Calculated properties

Ti(C<sub>6</sub>H<sub>6</sub>)(NH<sub>2</sub>)* fragmentation step giving Ti(NH<sub>2</sub>)* + C<sub>6</sub>H<sub>6</sub>* on a TiN(100) slab with an N/Ti mixed termination by harmonic transition-state theory on r2SCAN+rVV10//rev-vdW-DF2 (remark: the same calculation in rev-vdW-DF2 missed its lab check on barriers) => decadic logarithm of the forward rate coefficient in s⁻¹ at 200 °C -5.5, decadic logarithm of the forward rate coefficient in s⁻¹ at 300 °C -2.1, decadic logarithm of the forward rate coefficient in s⁻¹ at 400 °C 0.3, log10(k<sub>rev</sub>/s⁻¹) at 300 °C, per site at unit coverages 11.9
the reaction CH3CHCH2* → CH3CHCH* + H* on Mo/N-terminated β-Mo2N(001) by harmonic transition-state theory on RPBE//rev-vdW-DF2 => decadic logarithm of the forward rate coefficient in s⁻¹ at 200 °C 8.4, decadic logarithm of the forward rate coefficient in s⁻¹ at 300 °C 9.2, decadic logarithm of the forward rate coefficient in s⁻¹ at 400 °C 9.8, log10(k<sub>rev</sub>/s⁻¹) at 300 °C, per site at unit coverages 7.5, log10 of the reactive uptake coefficient per gas-surface collision at T = 300 °C -7.1
amorphous SiO<sub>2</sub> with 4.1 OH/nm², reaction O-H* + AlMe2(OiPr) → O-AlMe2* + iPrOH (AlMe2(OiPr) = isopropoxodimethylaluminium) at a full inhibitor layer of bis(dimethylamino)dimethylsilane (bound by SiMe2(NMe2)2 + H* → SiC4H12N* + C2H7N; 2.1 per nm²), 10 Pa gas pressure, 1.45 nm² cell by transition-state theory on optB88-vdW//r2SCAN+rVV10 (remark: not checked against measurements; one patch of a glass that a learned potential made; the slab has a lower form; with estimated vibrations) => Arrhenius desorption energy E<sub>des</sub> of the gaseous product, T = 250 °C 0.92 eV, base-10 logarithm of the product desorption rate constant in s⁻¹ at 250 °C 8.1
bare Al(111), Si atom (in C3H9Si; bonded to 3 C, and to Al of the surface) of the adsorbed product of the step SiMe3(NMe2) → SiMe3* + NMe2*, coverage 0.91 per nm² by PBEsol ΔSCF on r2SCAN+rVV10 geometries (remark: its lab check passed, but had no case like this; the product may have lower forms) => Fermi-referenced Si 2p3/2 XPS binding energy calibrated to a single measured peak 99.43 eV
the reaction 3 MoO2Br2(g) → Mo(s) + 2 MoOBr3(g) + 2 O2(g) by r2SCAN+rVV10//rev-vdW-DF2 (remark: this method missed its lab check, putting depositions too far uphill) => reaction energy from total electronic energies 9.80 eV, free energy of reaction, ΔG<sub>r</sub>, at 200 °C and a partial pressure of 1 bar for each gas 8.89 eV, free energy of reaction, ΔG<sub>r</sub>, at 300 °C and a partial pressure of 1 bar for each gas 8.70 eV, free energy of reaction, ΔG<sub>r</sub>, at 400 °C and a partial pressure of 1 bar for each gas 8.52 eV
m-ZrO<sub>2</sub>, rhenium dopant on a zirconium site (Re<sub>Zr</sub>), net magnetization 2 μB (q = +1), 3 μB (q = 0) by DD-r2SCAN => mass-weighted lattice relaxation ΔQ between the +1 and 0 charge states 4.17 amu^½ Å, ΔR<sub>max</sub> between charge states +1 and 0 0.43 angstrom
a single Pt adatom on Si(111), with one H on each top Si atom by r2SCAN+rVV10 (remark: this method missed its lab check on barriers; it lies within the top layers, so is no ordinary adatom) => E<sub>a</sub> for hopping along the fast-diffusion direction 0.866 eV
W in Im-3m, stretched along [111] with all other stress components relaxed to a constant 8 GPa hydrostatic pressure, stress and strain in excess of their hydrostatic values by r²SCAN => spacing of the W-W neighbours stretched most by the load at 0% strain in tension 2.721 angstrom, spacing of the W-W neighbours stretched most by the load at 1% strain in tension 2.748 angstrom, spacing of the W-W neighbours stretched most by the load at 2.5% strain in tension 2.789 angstrom, spacing of the W-W neighbours stretched most by the load at 5% strain in tension 2.857 angstrom, spacing of the W-W neighbours stretched most by the load at 7.5% strain in tension 2.925 angstrom, spacing of the W-W neighbours stretched most by the load at 10% strain in tension 2.993 angstrom
gas-phase dissociative attachment (e + W(CO)<sub>4</sub>(PH<sub>3</sub>) → CO + W(CO)<sub>3</sub>(PH<sub>3</sub>)⁻) by ωB97M-V//ωB97X-D3(BJ) (remark: not checked against measurements) => thermodynamic energy threshold E<sub>thr</sub> at 0 K 0.44 eV
amorphous TiO<sub>2</sub> with 4.1 OH/nm², reaction SiMe2(NMe2)2 → SiMe2(NMe2)* + NMe2* (SiMe2(NMe2)2 = bis(dimethylamino)dimethylsilane), 10 Pa gas pressure, 1.46 nm² cell by transition-state theory on rev-vdW-DF2//r2SCAN+rVV10 (remark: this method missed its lab check on sticking probabilities; a lower path may exist; one patch of a glass that a learned potential made; with estimated vibrations) => log10 of the forward rate constant from the adsorbed state (s⁻¹) at 250 °C 0.9
low-density non-crystalline InGaZnO<sub>4</sub> (mass density 5.53 g/cm³), Ga atom (neighbours O at 1.83, 1.92 and 1.92 Å; H at 1.53 Å; nearest metal Ga at 2.73 Å; 1.53 Å from the defect) at interstitial H (charge -1; as H on metal; nearest metals Ga at 1.5 Å, Ga at 2.5 Å, Zn at 2.8 Å, Ga at 3.3 Å and Ga at 3.4 Å) by HSE06 ΔSCF on r2SCAN geometries (remark: not checked against measurements; a learned potential made the glass; usually not the lowest form at this charge; includes a lasting rearrangement of the glass; without the cell's charged background, about 0.2 eV higher per unit of positive charge) => ΔBE(Ga 2p) relative to the Ga mean in the defect-free film -0.22 eV
gas-phase reaction [Sc(iPr)3]2 → 2 Sc(iPr)3 by ωB97M-V//PBE0-D3(BJ) (remark: not checked against measurements) => Δ<sub>diss</sub>H(298 K) 189.1 kJ mol⁻¹, Gibbs free energy change of the reaction at 298 K and 1 bar 122 kJ mol⁻¹, Gibbs free energy change of the reaction at 500 K and 1 bar 75 kJ mol⁻¹, Gibbs free energy change of the reaction at 700 K and 1 bar 30 kJ mol⁻¹
Ge in Fd-3m, Ga_Ge at the ESF on the (111) plane, net charge -1 e by r2SCAN (VASP) => net atomic charge of Ga from Bader analysis, site nearest the fault plane 0.3 e, d<sub>min</sub>(Ga–Ge) at the site closest to the fault plane 2.426 angstrom, off-center displacement of Ga at the site closest to the fault plane 0.00 angstrom, gallium Bader net charge away from the fault (bulk-like site) 0.3 e, shortest nearest-neighbour distance d(Ga–Ge) at a site remote from the fault 2.429 angstrom, Ga off-site displacement (far from the fault plane) 0.00 angstrom
gaseous Ru(CO)4(PF3)⁻, doublet, anion of: tetracarbonyl(trifluorophosphine)ruthenium by ωB97X-D3(BJ) => highest Hirshfeld spin population among the CO ligands 0.63, Hirshfeld spin population on the trifluorophosphine ligand 0.04
V-for-Mo substitution in 4% biaxially tensile-strained freestanding monolayer 2H-MoS<sub>2</sub> by HSE (remark: a hybrid suits the metal reservoir poorly; a lower bound, as the guest's own compounds aren't counted; not checked against measurements) => defect formation energy in the neutral charge state, Mo-rich limit, bulk bcc V as the V reservoir 0.06 eV, defect formation energy in the neutral charge state, S-rich limit, bulk bcc V as the V reservoir -2.72 eV
the gas-phase reaction Hf(CH3)2Cp2 + cyclo[NHSiH2NHSiH2] → Hf(cyclo[NSiH2NHSiH2])(CH3)Cp2 + CH4, second reactant: a molecular model of a silazane ring of two Si; surface modeled: silicon nitride by transition-state theory with Eckart tunneling on PBE0-D3(BJ)//ωB97X-D3(BJ) (remark: not checked against measurements; a structure keeps a stray imaginary mode) => log10 of the high-pressure-limit rate constant (cm³ molecule⁻¹ s⁻¹) at 100 °C -21.7, log10 of the high-pressure-limit rate constant (cm³ molecule⁻¹ s⁻¹) at 200 °C -20.7, log10 of the high-pressure-limit rate constant (cm³ molecule⁻¹ s⁻¹) at 300 °C -20.0, log10 of the high-pressure-limit rate constant (cm³ molecule⁻¹ s⁻¹) at 400 °C -19.5